Calculations on ZnTe(001) with a Ni$_{3}$Sn$_{4}$ overlayer with DFT-r2SCAN yield an energy per unit interface area of 0.84 J m⁻².
Calculations on BeTe(110) with an Y$_{3}$Si$_{5}$ overlayer with r2SCAN with HSE06 band edges (remark: this method failed a lab check: a barrier's change between two contacts on one III–V crystal; this method failed a lab check: a barrier's change between two nitrides or other such compounds on Si or Ge) yield an n-type Schottky barrier height of 1.86 eV and a p-type Schottky barrier height of 0.55 eV.
Calculations on a Cmce Ba$_{2}$PdF$_{6}$(100)/Immm RbO(001) stack with r2SCAN+rVV10 yield a W$_{sep}$ of 0.45 J m⁻², a d$_{min}$ (film–substrate) of 2.77 Å and a dipole-induced potential shift at the interface of 3.64 eV.
Calculations on BeTe(110) with an ErPt$_{2}$ overlayer with DFT-r2SCAN yield an energy per unit interface area of 0.27 J m⁻².
With r2SCAN+rVV10 with HSE06 band edges, we obtain for I4/mcm Ba3SiO5(110) on Pnnm RuP2(010) a VBO (film relative to the substrate) of -1.95 eV and a CBO (film relative to the substrate) of 1.95 eV.
Calculations on a Cmcm TiSi$_{2}$(021)/F-43m GaP(110) stack with r2SCAN+rVV10 yield a d$_{min}$ (film–substrate) of 2.22 Å and a dipole-induced potential shift at the interface of 0.33 eV.
With r2SCAN+rVV10, we obtain for F-43m AlAs(110) on I-42m Cu2WS4(001) a W$_{sep}$ of 0.34 J m⁻², a d$_{min}$ (film–substrate) of 2.37 Å and a dipole-induced potential shift at the interface of 0.54 eV.
Calculations on a film of Pm-3m SrTiO$_{3}$(100) on P4/nmm SmSF(001) with r2SCAN+rVV10 with HSE06 band edges (remark: 4f levels left out) yield a VBO (film relative to the substrate) of 0.43 eV and a CBO (film relative to the substrate) of 1.73 eV.
With r2SCAN+rVV10 with HSE06 band edges, we obtain for ML SnS in contact with Bi(01-12) (remark: this method failed a lab check: a barrier's change between two contacts, against spectra) an n-type Schottky barrier height of 0.986 eV and a p-type Schottky barrier height of 1.152 eV.
With DFT-r2SCAN, we obtain for Y in Rh at 850 K a grain boundary segregation free energy of -1.248 eV, a segregation energy at the most favorable site of -1.507 eV and a volume change per solute atom of 9.487 Å3.
With r2SCAN+rVV10 with dielectric-dependent hybrid r2SCAN band edges, we obtain for a film of P-4m2 InGaAs$_{2}$(112) [zincblende (110)] on P-4m2 AlGaAs$_{2}$(100) [zincblende (110)], fit 3 (remark: not checked against measurements) a VBO (film relative to the substrate) of 0.44 eV and a CBO (film relative to the substrate) of -0.83 eV.
With r2SCAN+rVV10, we obtain for P-62m Pd2Si(0001) on R-3m Bi2Te2Se(0001) (remark: this method failed a lab check: work of separation) a W$_{sep}$ of 0.87 J m⁻².
Calculations on the 2D heterostructure MoTeS/HfSeS with r2SCAN+rVV10 with HSE06 band edges (remark: this method failed a lab check: barrier for holes) yield a VBO (bottom layer relative to the top layer) of 0.096 eV.
With r2SCAN+rVV10 with HSE06 band edges, we obtain for monolayer MoTe2 on TaN(110) (remark: this method failed a lab check: a barrier's change between two contacts, against spectra) an n-type Schottky barrier height of 0.439 eV and a p-type Schottky barrier height of 0.937 eV.
With r2SCAN with HSE06 band edges, we obtain for diamond(111) with a Mo$_{3}$Os overlayer (remark: this method failed its lab check) an n-type Schottky barrier height of 4.02 eV and a p-type Schottky barrier height of 1.28 eV.
Calculations on Al$_{2}$O$_{3}$ with a largely disordered MoSr overlayer, interfacial oxygen 4.5 nm⁻² with DFT-r2SCAN (remark: a learned potential made the glass) yield a work function Φ of the detached electrode of 2.813 eV.